1. Sb-doped Zn2SnO4 (P4122), 12.5% Sb_Zn, 3.1×10²¹ cm⁻³, periodic neutral impurity centers of point group 2, first coordination shell of 4 O, pristine r2SCAN lattice vectors, non-SOC calculation: TASK on r²SCAN geometries (remark: the same calculation in HSE06 missed its lab check; the Fermi level is uncertain) Fermi level above the valence band edge 4.593 eV, rise of the absorption edge 1.699 eV
2. GaSb (space group F-43m) doped with Te to 1.1×10²¹ cm⁻³ (6.25% substitution of Sb), neutral dopant repeated periodically, cell clamped at the dopant-free r2SCAN+rVV10 lattice, SO coupling ignored: LAK on r²SCAN geometries (remark: the same calculation in HSE06 missed its lab check; the sampled k-points may miss some valleys) Fermi level above the valence band edge 1.321 eV, rise of the absorption edge 0.615 eV, optical effective mass of the electrons 0.216 m_e, unscreened plasma energy 2.65 eV
3. Sn-doped BP (F-43m, 6.7×10²⁰ cm⁻³, 1.56% of B sites substituted), periodic neutral impurities, r2SCAN lattice of the undoped host, spin-orbit coupling neglected: TASK on r²SCAN geometries (remark: the same calculation in HSE06 missed its lab check) Fermi level above the valence band edge 1.567 eV, optical effective mass of the electrons 0.351 m_e, unscreened plasma energy 1.62 eV
4. selenium-doped P6₃mc InN with 2.78% substitution on the nitrogen sublattice (8.9×10²⁰ dopant atoms/cm³), periodic neutral impurities, r2SCAN lattice of the undoped host, spin-orbit coupling neglected: LAK on r²SCAN geometries (remark: the same calculation in HSE06 missed its lab check) Fermi level above the valence band edge 1.878 eV, rise of the absorption edge 1.686 eV, optical effective mass of the electrons 0.413 m_e, unscreened plasma energy 1.72 eV